| crystal | theory | remark | result |
|---|---|---|---|
| reaction CH$_{2}$C(O)CHNCH$_{2}$O* + O* → CH$_{2}$C(O)CHNCHO* + OH* on the Cu(111) surface | harmonic transition-state theory on r2SCAN+rVV10//rev-vdW-DF2 | the same calculation in rev-vdW-DF2 missed its lab check on barriers | lg(k$_{f}$/s⁻¹) at 200 °C, site-normalised, unit coverages 4.2; lg(k$_{f}$/s⁻¹) at 300 °C, site-normalised, unit coverages 5.8; lg(k$_{f}$/s⁻¹) at 400 °C, site-normalised, unit coverages 6.9; log10(k$_{rev}$/s⁻¹) at 300 °C, per site at unit coverages -1.1 |
| Ni–CO bond cleavage in adsorbed Ni(CO), giving Ni* + CO*, on Ni/Si-terminated NiSi(111) | harmonic transition-state theory on RPBE//rev-vdW-DF2 | - | log10(k$_{1}$/s⁻¹), forward step, T = 200 °C -2.1; log10(k$_{1}$/s⁻¹), forward step, T = 300 °C 0.5; log10(k$_{1}$/s⁻¹), forward step, T = 400 °C 2.3; log10(k$_{rev}$/s⁻¹) at 300 °C, per site at unit coverages 8.2 |